Computed values

- adsorbate-free Ti(0001) surface, ordered monolayer of the phosphonic acid C18H39O3P (R-PO(OH)2 → RPO3H* + ½ H2, R = octadecyl), 2-molecule cell, 3.85 molecules/nm²: rev-vdW-DF2 (remark: not checked against measurements; r2SCAN+rVV10's magnetism here may be an artefact) work function of the uncoated surface 4.58 eV
- low-cristobalite SiO$_{2}$ (101) facet terminated by single silanols at 4.9/nm², surface O atom (bonded to Si, and to Cu of the adsorbate; 0.4 Å below the adsorbate-free surface's top heavy atom) beside the adsorbed product of the step O-Cu(hfac)* + HCOOH → O-Cu(O2CH)* + Hhfac (earlier: Cu(hfac)2 binds at O-H and loses hfac as Hhfac), surface coverage 0.61 nm⁻²: r2SCAN ΔSCF on r2SCAN+rVV10 geometries (remark: its lab check passed, but had no case like this; the product may have lower forms) core-level O 1s binding energy (from the vacuum level of the adsorbate-free surface, calibrated to one measured line) 536.24 eV, core-level O 1s binding-energy shift (relative to the substrate's own line) -1.74 eV, initial-state part of the O 1s shift (relative to the substrate's own line) -1.08 eV, final-state (screening) part of the O 1s shift (relative to the substrate's own line) -0.66 eV
- gaseous SnMe(NH2)3, name: triamido(methyl)tin: G0W0@ωB97X-D3(BJ)//ωB97X-D3(BJ) (remark: not checked against measurements) binding energy of occupied level 8 (counted from the highest, with levels of like energy grouped) 16.0 eV, binding energy of occupied level 9 (counted from the highest, with levels of like energy grouped) 16.4 eV, binding energy of occupied level 10 (counted from the highest, with levels of like energy grouped) 22.4 eV, binding energy of occupied level 11 (counted from the highest, with levels of like energy grouped) 25.9 eV
- the reaction SiH2Cl2* → SiH2Cl* + Cl* on Si-terminated CoSi2(111) precovered with 5.4 Co per nm², 1.12 nm² cell: harmonic transition-state theory on RPBE//rev-vdW-DF2 (remark: the barrier may be far too high, as the path may not begin at the reactant's lowest pose; the program warned about an electronic state) log10 of the backward rate constant in s⁻¹ (300 °C, per site at unit coverages) -5.0, log10 of the reaction probability per collision from the gas (300 °C) -7.7
- As substituting for Si at the coincidence interface of tetragonal MoSi$_{2}$(110) with TiN(001), Γ = 1/1.06 atoms/nm², 6:12 interface supercell, twisted by 1.7°, TiN lattice strained 2.7% and -3.8%: r²SCAN (remark: not checked against measurements; an idealized interface, with no sites tried inside the TiN) segregation energy from a substitutional site in bulk MoSi2 (negative if bound) (most stable site) -0.69 eV
- gas-phase dissociative electron attachment e⁻ + VH(vinyl)3 → VH(vinyl)2 + C2H3⁻: B2GP-PLYP-D3(BJ)//ωB97X-D3(BJ) (remark: not checked against measurements) thermochemical threshold energy at 0 K 1.76 eV
- hydroxylated α-Al2O3(1-102), with 4.1 terminal OH and 4.1 bridging OH per nm², ordered monolayer of the silanetriol C6H8O3Si (O-H* + R-Si(OH)3 → O-Si(OH)2R* + H2O, R = phenyl), 4.11 molecules per nm², 2 per cell: rev-vdW-DF2 (remark: the silanes aren't cross-linked; protons moved, so the layer isn't quite the equation's product) mean number of bonds to the surface 2 per molecule, mean bond length from the molecule's Si to the surface's O 1.64 Å, mean bond length from the molecule's O to the surface's Al 1.85 Å
- elementary step HCOOH* → CHOH* + O* on CO-covered Mo(110) with 10.7 preadsorbed CO per nm², slab cell with a surface area of 1.12 nm²: harmonic transition-state theory on RPBE//rev-vdW-DF2 (remark: any barrier to entering the layer is left out) log10 of the reaction probability per collision from the gas (300 °C, if the layer doesn't block it) -22.8
- CH$_{3}$CH$_{2}$I* → CH$_{2}$CH$_{2}$I* + H* on Ru(0001) precovered with 1.3 dmpd nm⁻², 1.59 nm² cell, dmpd: 2,4-dimethylpentadienyl: rev-vdW-DF2 (remark: this method missed its lab check on clean surfaces' barriers; any barrier to entering the layer is left out; the saddle is mainly another motion than the bond's breaking; a reactant or product has no intact minimum; further bonds break past the saddle) energy of the transition state relative to the gas-phase reactant -1.12 eV
- fluorite calcium difluoride, defect pair of a H interstitial defect and a Ca vacancy (H$_{i}$–V$_{Ca}$), charge -1, C2v symmetry, atom: the defect's H, with 2 F and 1 Ca as neighbours: r²SCAN single-atom (Einstein) wavenumber (stiffest axis, with all other atoms held) 1399 cm-1, single-atom (Einstein) wavenumber (middle axis, with all other atoms held) 1232 cm-1, single-atom (Einstein) wavenumber (softest axis, with all other atoms held) 1177 cm-1
- monoclinic YAl$_{3}$N$_{4}$ (yttrium aluminum nitride) (space group Cm, #8), Li at the Y position (Li$_{Y}$), alloy with ordered site occupancies: HSE distance from the Li atom to its nearest neighbour, N (charge -2) 1.99 Å, displacement of the Li atom from the lattice site (charge -2) 0.04 Å
- rutile tin(IV) oxide (space group P4$_{2}$/mnm, #136), defect pair of Sb at the Sn position and N at the O position (Sb$_{Sn}$–N$_{O}$), charge +1, spin 1/2, about Cs symmetry, nucleus: N with 1 Sb at 2.07 Å and 2 Sn at 2.14 Å, part of the defect and with the most spin: HSE net p spin on the atom (in its PAW sphere) 0.590 electrons
- a-In–Ga–Zn–O with cation ratio In:Ga:Zn = 1:3:2, O atom (neighbours Ga at 1.82 Å (which has 3 O), Ga at 1.91 Å (4 O), Zn at 1.96 Å (4 O); 2.69 Å from the defect) at an O vacancy with one H 2.2 Å away (charge -1; as H on metal; the missing O was bonded to 3 Ga; the metals nearest to the vacant site are Ga at 1.6 Å, Ga at 1.6 Å, Ga at 2.5 Å, Ga at 3.2 Å and Ga at 3.3 Å): HSE06 ΔSCF on r2SCAN geometries (remark: not checked against measurements; a learned potential made the glass; metals trap two of the electrons, and in HSE06 such forms are almost never as stable as charge +1; without the cell's charged background, about 0.2 eV higher per unit of positive charge) core-level O 1s binding-energy shift (relative to its element's mean in the defect-free film) -0.56 eV
- hexagonal chromium disilicide (space group P6$_{2}$22, #180), C40 phase, under uniaxial tensile stress along [2-1-10]: GGA-PBEsol (remark: the same calculation in r2SCAN missed its lab check) ideal tensile strength (first peak of the true stress) 32.5 GPa
- an intermediate of the gas-phase ligand exchange Cu(acac)2 + SiCl4 → Cu(acac)Cl + SiCl3OC(CH3)(CHC(CH3)(O)), doublet, with both the old and the new bonds; acac: acetylacetonate: PBE0-D3(BJ)//ωB97X-D3(BJ) (remark: not checked against measurements) enthalpy at 298 K relative to the separated reactants 31.5 kJ/mol
- a free-standing (001) film of 6 cation layers cut from antipolar orthorhombic (Pbca) ZrO2, indexed on a 10.1 × 5.3 × 5.1 Å cell, bare, doped with 1 Sr for Zr and 1 O vacancy per 53 Å² cell, dopants in the middle layers: r2SCAN+rVV10 (remark: not checked against measurements; the doped film is only metastable; includes a rearrangement of a face) solution energy (taking up rock-salt SrO and giving off monoclinic ZrO2) 0.998 eV per Sr, magnitude of the change on doping in the vacuum-level step 0.29 eV
- H-terminated Si(100)-(2×1) (one H per dimer atom), etch step (*Si)2(*SiH)Si• + IF5(g) → (*Si)2(*SiH)SiF + IF4(g) (the dangling bond taking F from IF5), A$_{cell}$ = 1.18 nm²: RPBE//r2SCAN+rVV10 (remark: not checked against measurements) adsorption energy before reaction (negative if bound) 0.21 eV
- HfC (space group Fm-3m), Rh on Hf's site, rich limits set by the pure elements or spontaneous vacancies, ignoring other compounds: RPBE on r2SCAN geometries (remark: not checked against measurements) solution energy (Hf-rich, Rh from bulk Rh) 3.47 eV, solution energy (C-rich, Rh from bulk Rh) 2.35 eV
- second intermediate in the aqueous cleavage of the Si-Si bond of SiH-Si at a corner of a ten-atom cage cut from silicon and capped with H, as on a (111) face (a cluster model of silicon) by water (helped by H3PO4), 3 further explicit waters, etchant at 1 mol/L, associative path; at this point: with the bond broken and a new group on the center: ωB97M-V/SMD//B3LYP-D4 intrinsic atomic orbital charge on the central Si 0.68 e, intrinsic atomic orbital charge on the leaving Si -0.25 e, Si-O Wiberg bond order (new bond) 0.72
- non-polar orthorhombic (Pbcn) HfO2 with La on 6.25% of the cation sites and Ta on 6.25% of the cation sites, clamped to the polar phase's (001) plane at -2% biaxial strain, in its own lowest orientation, one quasi-random Hf28La2Ta2O64 cell: GGA-PBEsol (remark: not checked against measurements) calculated band gap (counting any defect levels) 4.12 eV
- Nb_i in a-SiCN:H ([H] = 39 at.%), electron chemical potential at midgap: PBEsol on r2SCAN geometries (remark: not checked against measurements; the glass is a bond-switching model; no lower charge was tried) most stable charge state 0.00 e
- interstitial O near the interface of Al2SiO5 on GaN(0001), 0.0 Å into the amorphous Al2SiO5 from interface 2, the N face, (000-1), of GaN against Al2SiO5, bonded to 1 Al + 3 Ga at charge +2, bonded to 1 Ga + 2 Si at charge -2, Fermi level at the VBM of GaN, against O2 molecules: HISS (remark: one site in one model; not checked against measurements) formation energy (charge 0) -0.57 eV, formation energy (charge -1) 2.76 eV, formation energy (charge -2) 5.40 eV
- near-interface Si vacancy in Si$_{4}$O$_{5}$N$_{2}$/Si(001), depth 7.7 Å in Si (interface 1), site coordinated by 4 Si: TASK (remark: one site in one model; a broken-symmetry spin state; the same calculation in HSE06 missed its lab check) transition level above valence band of Si (0/-1) 0.53 eV
- orthorhombic hafnium disilicide (space group Cmcm, #63), C49-type, c < a < b, uniaxial tensile stress along [100], other stress components zero: r²SCAN true tensile stress (at 1% tensile strain) 2.06 GPa, true tensile stress (at 2.5% tensile strain) 4.97 GPa, true tensile stress (at 5% tensile strain) 9.52 GPa, true tensile stress (at 7.5% tensile strain) 13.5 GPa, true tensile stress (at 10% tensile strain) 16.8 GPa